monoclinic zirconium(IV) oxide, H_i–F_O, charge 0, at a 3-fold site of O, C1 symmetry, local vibrational mode: the 3rd highest of 3
functional: r²SCAN
harmonic wavenumber: 964 cm-1
harmonic wavenumber (72-site cell, one k-point): 958 cm-1

Co-doped Σ13 (31-40)[0001] symmetric tilt grain boundary in hcp Ru, on the most open Ru site of the GB, 1 solute/0.83 nm²
functional: r²SCAN
remark: this method missed its lab check
segregation energy from a substitutional site in bulk Ru (negative if bound): -0.10 eV

Cu (111), bare, reaction Si2Cl6 → Si(SiCl3)Cl2* + Cl*, in-plane cell area 0.88 nm²
functional: optB88-vdW//r2SCAN+rVV10
remark: r2SCAN+rVV10 missed its lab check on barriers; a lower, reacted state exists
activation barrier (from the adsorbed state): 0.81 eV

Mo(cyclo[CCHCHCHCH])Cp adsorbed on Mo(111)
functional: rev-vdW-DF2
shortest bond from adsorbate Mo to surface Mo: 2.59 Å
shortest bond from adsorbate C to surface Mo: 2.23 Å
shortest bond from adsorbate H to surface Mo: 2.10 Å
longest Mo-C bond length within the adsorbate: 2.58 Å
longest C-C bond length within the adsorbate: 1.51 Å

alpha-quartz silicon(IV) oxide in P3221, V_O–F_O, charge -1, atom: Si with 3 O at 1.68 to 1.75 Å, 1 F at 1.72 Å and 1 Si at 2.37 Å, 1.2 Å from the defect
functional: PBEsol ΔSCF on r2SCAN geometries
remark: such values missed their lab check; the frozen core may make Si's shifts 10 to 20% too large
core-level Si 2p binding-energy shift (relative to the perfect crystal): -1.92 eV

Al(acac)Cl adsorbed on Al/Rh-terminated RhAl(110), acac: acetylacetonate
functional: rev-vdW-DF2
longest C-O bond length within the adsorbate: 1.45 Å
Al-Cl bond length within the adsorbate: 2.12 Å

polar orthorhombic (Pca21) ZrO2 with Ce on 6.25% of the cation sites, stress-free, one quasi-random Zr30Ce2O64 cell, single domain, axis 1 the long one and 3 along the polarization as counted from fluorite
functional: LDA
remark: not checked against measurements
piezoelectric constant e33: -1.90 C/m²
piezoelectric constant e31: -1.12 C/m²
piezoelectric constant e32: -1.73 C/m²
piezoelectric constant e15: -0.13 C/m²
piezoelectric constant e24: 0.78 C/m²

reaction Hf(N(CH3)2)2N* → Hf(N(CH3)2)2* + N* on Hf/N-terminated HfN(100)
functional: rev-vdW-DF2
remark: this method puts whole depositions too far uphill; the program warned about an electronic state
reaction energy (each species adsorbed separately): 2.59 eV